Calculated properties

Within DFT (LDA), Ba₂Mg₂Au₂SiGe₃ (C2) (remark: doubtful: it includes the strain energy of another functional's geometry) is found to have an energy of mixing from BaMgAuSi2 and BaMgAuGe2 in the I-4m2 structure of -1.566 meV/atom.